Simulation summary

optB86b-vdW on r2SCAN geometries gives Al-site La in CuAl2 (copper dialuminide) in I4/mcm (remark: not checked against measurements) a defect formation energy of dissolved La, chemical potentials fixed by bulk La and bulk Al of -0.09 eV.
rev-vdW-DF2 gives CH2 adsorbed on Ru(0001) precovered with 1.3 hfac per nm² (1.59 nm² cell, hfac: hexafluoroacetylacetonate) a shortest interfacial C–Ru bond, adsorbate C to surface Ru of 2.07 Å, a shortest interfacial H–Ru bond, adsorbate H to surface Ru of 1.81 Å and a maximum C-H bond length within the adsorbate of 1.22 Å.
r2SCAN+rVV10 gives the etch step (*O)2SiF2 + CF4(g) → (*O)SiF3 + *OCF3 (CF4 breaking the Si-O back bond; once the site has reacted with 1 HF) on amorphous SiO2 with 4.1 F per nm² (at the Si that starts bonded to F at 1.56, F at 1.57, O at 1.60 and O at 1.60 Å, whose 1.60 Å bond breaks, 1.45 nm² cell) (remark: one patch of a glass that a learned potential made; one site of one small amorphous model; the surface is metastable, as it has a lower form; so low a frequency is only rough) a lower bound on the imaginary frequency of the transition state of 191 cm⁻¹.
r2SCAN+rVV10 gives Pca2₁ Hf0.5Zr0.5O2 with La on 6.25% and W on 3.12% of the cation sites (zero stress, single Zr15Hf14La2WO64 SQS, homogeneous polarization switching via Pbcm, O ions crossing the cation planes) a mean anion shift relative to the cation sublattice of 0.712 Å and an effective charge per anion over the polarization reversal path of -2.03 e.
r2SCAN+rVV10 gives a surface O atom (bonded to H and Ge, and to Mg of the adsorbate; 0.1 Å below the adsorbate-free surface's top heavy atom) beside the adsorbed product of the step O-H* + MgCp2 → O-Mg(C5H5)* + CpH on Ge(100)-(2×1) slab with one OH at the same end of every dimer in a row and one H at the opposite end (θ = 0.78 nm⁻²) (remark: the product may have lower forms) an internuclear distance of the oxygen-hydrogen bond of 0.96 Å, an internuclear distance of the oxygen-germanium bond of 1.88 Å and a surface–adsorbate O–Mg bond length of 2.04 Å.
HSE06 hybrid DFT gives substitutional H on an O site in amorphous In-Ga-Sn-Zn oxide, In:Ga:Sn:Zn = 2:1:1:2 (remark: a learned potential made the glass; not checked against measurements; in r2SCAN it would probably ionise first at some sites) a site-to-site standard deviation of the minimum single-hop barrier from metal-bound H to a hydroxyl, q = +1 of 0.31 eV.
r2SCAN+rVV10 on rescaled r2SCAN geometries predicts that S at a vacancy trap on the Rh sublattice of RhSi (rhodium silicide) in Pnma (sulfur with 4 Si and 1 Rh in its coordination shell) (remark: not checked against measurements) has a binding energy E_b between the vacancy and the S interstitial (zero-point vibrations omitted, positive if binding is favourable) of 3.47 eV and an energy released when the vacancy captures an interstitial S atom (positive if exothermic, with r²SCAN zero-point correction) of 3.50 eV.
r2SCAN meta-GGA gives a silicon vacancy near the interface between SiO2 and Si0.5Ge0.5(001) strained to the Si lattice (7.9 Å from interface 1 on the Si0.5Ge0.5 side, 2×Ge + 2×Si neighbours, ε_F at the Si0.5Ge0.5 VBM, vs. Si) (remark: one site in one model; not checked against measurements) a formation energy, charge state 0 of 3.06 eV, a formation energy, charge state -1 of 3.08 eV and a formation energy, charge state -2 of 3.41 eV.